First-principles data

Calculations on gaseous Sn(OMe)4 (name: tetramethoxotin) with CCSD(T)//ωB97X-D3(BJ) (remark: not checked against measurements) yield a vertical ionization energy of 10.33 eV, an adiabatic ionization energy of 9.43 eV, an adiabatic electron affinity of 1.06 eV and an anion vertical detachment energy of 2.50 eV. With HSE, we obtain for interstitial H near the SiO2/GaN(1-100) interface (distance to interface 1 = 2.1 Å, in a-SiO2, CN(O) = 1 at q = +1, CN(Ga) = 1 at q = -1) (remark: one site in one model; one charge is only metastable; the H stays a proton, with its electrons on the stack's own atoms; its depth differs with its charge; this method missed its lab check; includes rebonding) a vertical level above valence band of GaN (charge -1 to 0) of 0.48 eV, a relaxation energy after the vertical transition (charge -1 to 0) of 2.90 eV and a mass-weighted displacement ΔQ between the charge states (0/-1) of 16.6 amu^½ Å. With HSE, we obtain for Cl on Se's site in 2H-WSe2 (P63/mmc) (net spin 0 μB at charge +1 and 1 μB at charge 0) (remark: from an extrapolated curve; such values missed their lab check) a relaxation energy (charge 0, from the geometry of charge +1) of 0.21 eV and a Huang Rhys factor (charge 0, from the geometry of charge +1) of 14. Calculations on Li diffusion along the Σ5(210)[001] STGB in fcc Rh with RPBE (remark: the same calculation in r2SCAN missed its lab check) yield a migration barrier of the pair of substitutional Li and a vacancy on Rh sites (along [001]) of 1.19 eV, a migration barrier of the pair of substitutional Li and a vacancy on Rh sites (along [1-20]) of 1.53 eV, a migration barrier of the Li interstitial or interstitialcy (along [001]) of 1.28 eV and a migration barrier of the Li interstitial or interstitialcy (along [1-20]) of 1.68 eV. With r²SCAN molecular dynamics, we obtain for one impact of a neutral 35 eV Ar atom on clean (100) surface of Si0.5Ge0.5 with a p(2×2) arrangement of buckled dimers (0° incidence, aimed 0.1 Å from the midpoint of the widest opening between the uppermost atoms, line of flight 0.51 Å from a Ge atom lying 2.9 Å beneath the top and 1.52 Å from another Ge atom lying 4.3 Å beneath the top, T_slab = 0 K, depths below the topmost host atom (negative above)) (remark: one trajectory, not a mean) a gain in potential energy (at 33.8 fs) of 21.07 eV, a gain in potential energy (at 35.4 fs) of 19.36 eV, a gain in potential energy (at 64.6 fs) of 12.36 eV, a gain in potential energy (at 102.1 fs) of 15.88 eV, a gain in potential energy (at 123.3 fs) of 19.33 eV and a gain in potential energy (at 154.6 fs) of 17.88 eV. Calculations on dissolved Rh in MoSi2 (I4/mmm) (rich limits set by the pure elements or spontaneous vacancies, ignoring other compounds) with PBEsol on r²SCAN geometries (remark: not checked against measurements; may not be converged with the cell's size; this route is in doubt) yield an equilibrium activation energy of diffusion as an interstitial, from its most stable site (Mo-rich) of 5.83 eV and an equilibrium activation energy of diffusion as an interstitial, from its most stable site (Si-rich) of 7.63 eV. Calculations on the band of the C-H stretch of CH3 bonded to N (the 2nd highest in wavenumber of 3 such; 2 modes per cell) at the reacting site after the step SiMe3(NMe2) → SiMe3* + NMe2* on clean MgO(100) (A_cell = 1.4 nm²) with r²SCAN+rVV10 (remark: not checked against measurements; the product may have lower forms) yield an infrared intensity (per cell, field normal to the surface) of 160 km/mol. With PBEsol (partly with r²SCAN force constants) + T-matrix and Boltzmann transport, we obtain for Sb on Zn's site in ZnTe (F-43m) (charge +1, no free-carrier scattering) (remark: the same calculation in r2SCAN missed its lab check on dopants that give free carriers; the defect's scattering is probably a little low; from a small supercell, whose images affect the defect strongly) a threshold defect concentration (lowering the lattice thermal conductivity at 300 K by 10%) of 7.8e+17 cm⁻³ and a threshold defect concentration (lowering the lattice thermal conductivity at 300 K by 50%) of 2.5e+19 cm⁻³. With rev-vdW-DF2, we obtain for the surface reaction OCHCH2CO_ads → OCCH2CO_ads + H_ads on single-crystal Ir(100) (remark: not checked against measurements) a reaction energy (each species adsorbed separately) of -0.53 eV. Calculations on α-Ga2O3 (R-3c) with Si on 6.25% of the Ga sites (2.6×10²¹ cm⁻³) (periodic array of neutral dopants, at the undoped r2SCAN lattice, no spin-orbit coupling) with r²SCAN (remark: the same calculation in HSE06 missed its lab check) yield a Fermi level above the valence band edge of 5.164 eV, an optical effective mass of the electrons of 0.552 m_e and a unscreened plasma energy of 2.54 eV. Calculations on the vacancy–silicon complex (V_O–Si_Hf) in ordered Hf0.5Zr0.5O2 (Pc) (polar orthorhombic phase, Hf and Zr in alternate (001) planes, charge +1, spin 1/2, on the O site with 2 Hf and 2 Zr at a mean 2.19 Å, about C1 symmetry, nucleus: O with 2 Hf at 2.14 to 2.20 Å and 2 Zr at 2.15 to 2.26 Å, 2.2 Å from the atom with the most spin) with r²SCAN on HSE06 geometries (remark: this charge is never the stable one; in a test radical the isotropic part was over 25% off the all-electron value) yield an isotropic ¹⁷O hyperfine coupling a of -14.5 MHz and an axial ¹⁷O hyperfine coupling b (A∥ = a + 2b) of -3.97 MHz. With PBE0-D3(BJ)//ωB97X-D3(BJ), we obtain for the protonolysis reaction Ti(CH3)Cl3(g) + H2O2(g) → Ti(CH3)(OOH)Cl2(g) + HCl(g) (remark: the same calculation in ωB97M-V missed its lab check on activation energies) an activation enthalpy at 298 K (from separated reactants, singlet path) of 19.0 kJ/mol. Calculations on the reaction N-H* + TiBr4 → N-TiBr3* + HBr (first ligand exchange) on β-Si3N4(0001) with 6.0 NH2 and 6.0 NH per nm² (1.50 nm² cell) with r²SCAN+rVV10 yield a zero-point correction to the activation barrier (from an intermediate) of 0.00 eV, a zero-point correction to the transition-state energy (relative to the separated reactants) of 0.01 eV, a zero-point correction to the adsorption energy before reaction of 0.03 eV and a zero-point correction to the reaction energy (from the separated reactants to the separated products) of -0.18 eV. Calculations on a shorted capacitor of wurtzite Al0.67Sc0.33N (0001) between Mo(110) electrodes (8 cation planes thick, ordered alloy with zigzag chains of the rarer cation, bcc Mo strained to fit the film, abrupt single-domain model, polarized from bottom to top, with one N moved from the film's outermost layer into the electrode at the top interface, one per 83 Å², neutral cell, planes counted from the interface that the polarization points away from) with r²SCAN+rVV10 (remark: not checked against measurements) yield a defect-induced band shift relative to the Fermi level in cation plane 1 of -0.01 eV, a defect-induced band shift relative to the Fermi level in cation plane 2 of -0.04 eV, a defect-induced band shift relative to the Fermi level in cation plane 3 of -0.08 eV, a defect-induced band shift relative to the Fermi level in cation plane 4 of -0.13 eV, a defect-induced band shift relative to the Fermi level in cation plane 5 of -0.17 eV and a defect-induced band shift relative to the Fermi level in cation plane 6 of -0.20 eV. Calculations on Cu(2 ML)/W(110) (pseudomorphic) with r²SCAN+rVV10 (remark: the added element's arrangement is assumed) yield a work function of 4.2 eV. With r²SCAN, we obtain for an O atom (bonded to 3 Ga; 1.70 Å from the defect) at interstitial H (charge +1; as a hydroxyl; nearest metals Ga at 2.3 Å, Ga at 2.7 Å, In at 2.7 Å, Ga at 2.8 Å and Ga at 2.9 Å) in amorphous indium-gallium oxide (1:2 In:Ga) (remark: not checked against measurements; a learned potential made the glass; includes a lasting rearrangement of the glass; without the cell's charged background, about 0.2 eV higher per unit of positive charge; with the core hole its sign may differ) an initial-state O 1s binding-energy shift (relative to its element's mean in the defect-free film) of 0.45 eV and an initial-state O 1s binding-energy shift (relative to the same atom without the defect) of 0.21 eV. With HSE, we obtain for the hydrogen–chlorine complex (H_i–Cl_C) in 4H-silicon carbide (P63mc) (C_h site, net magnetic moment 0 μB when the charge is 0 and 1 μB when it is -1) (remark: depends on the cell's size) a transition level above valence band (0/-1) of 3.02 eV and a transition level below conduction band (0/-1) of 0.12 eV. Calculations on the lanthanum–fluorine complex (La_Zr–F_O) in zircon-type ZrSiO4 (charge -1, spin 1/2, about Cs symmetry, nucleus: La with 7 O at 2.31 to 2.48 Å and 1 F at 2.54 Å, part of the defect, 3.78 Å from the atom with the most spin) with HSE (remark: hardly checked against measurements for such a metal; this charge is never the stable one; the isotropic part lacks core polarization) yield an isotropic ¹³⁹La hyperfine coupling a of -0.33 MHz and an axial ¹³⁹La hyperfine coupling b (A∥ = a + 2b) of 0.25 MHz. With RPBE//rev-vdW-DF2, we obtain for the bond scission step SiH3Cl* → SiH2Cl* + H* on the Ni/Si-terminated (111) facet of NiSi decorated with Ni adatoms at 7.8 nm⁻² (lateral cell area: 1.16 nm²) (remark: not checked against measurements; an adsorbed state may be short-lived; it may split as it lands) a reaction energy (each species adsorbed separately) of -0.96 eV. With HSE, we obtain for an O vacancy near the interface of orthorhombic Hf0.5Zr0.5O2(100) on amorphous Al2O3 (mixed Al/Zr coordination (2 Al, 1 Zr), 1.0 Å inside a-Al2O3 from interface 2) (remark: one site in one model; a lower structure may be missing; this method missed its lab check) a transition level above valence band of orthorhombic Hf0.5Zr0.5O2 (+2/+1) of 3.38 eV, a transition level below conduction band of orthorhombic Hf0.5Zr0.5O2 (+2/+1) of 2.19 eV, a transition level above valence band of amorphous Al2O3 (+2/+1) of 2.94 eV and a transition level below conduction band of amorphous Al2O3 (+2/+1) of 2.49 eV. With ωB97M-V/SMD//B3LYP-D4, we obtain for aqueous Si–N cleavage of the Si(NHSiH3)(OH)2-NHSiH3 cluster model of SiN_x with water as the reactant and NH3 as the promoter (associative attack at 1 molar etchant, with 3 more water molecules included explicitly) (remark: this method missed its lab check; ωB97M-V's Si-N barriers are far below those from measured etch rates) a Gibbs energy barrier at 25 °C (largest rise from the reactants or any minimum reached first) of 68.5 kJ/mol, a log10 of the Eyring rate per bond in s⁻¹ (25 °C, 1 mol/L of etchant) of 0.8 and a log10 of the second-order Eyring rate constant per bond in L mol⁻¹ s⁻¹ (25 °C, dilute limit) of 0.8. Calculations on the bond-breaking step CH3CH2I* → CH2CH2I* + hydrogen adatom on molybdenum (110) with a preadsorbed N(CH3)2 density of 4.5 nm⁻² (lateral cell area: 1.12 nm²) with optB88-vdW//rev-vdW-DF2 (remark: the same calculation in rev-vdW-DF2 missed its lab check on clean surfaces' barriers; the program warned about an electronic state; the layer rearranges into a higher form than its reference, and a lower one may exist; a lower path, on which other bonds change too, may exist; a reactant or product has no intact minimum) yield an activation barrier from the adsorbed reactant of 1.06 eV. Calculations on an O atom (bonded to 1 In and 2 Ga; 3.48 Å from the defect) at an O vacancy (charge +2; the missing O was bonded to 2 Ga and 1 Zn; nearest metals Ga at 1.7 Å, Ga at 2.3 Å, Zn at 2.5 Å, Ga at 3.4 Å and Zn at 3.7 Å) in amorphous In-Ga-Zn oxide (In:Ga:Zn = 2:3:1) with HSE06 on r²SCAN geometries (remark: such values missed their lab check; a learned potential made the glass; includes a lasting rearrangement of the glass) yield a quadrupole coupling C_Q of ¹⁷O of -4.26 MHz. Calculations on V_O defect in amorphous In-W oxide, In/W = 5/1 (averaged over 3 sites with 1 In neighbours around the O site, E_F at the CBM, relative to ½O2) with HSE (remark: a learned potential made the glass; not checked against measurements; single trapped electrons weren't searched, and may be lower in hybrids) yield a formation energy (charge +2) of 3.55 eV.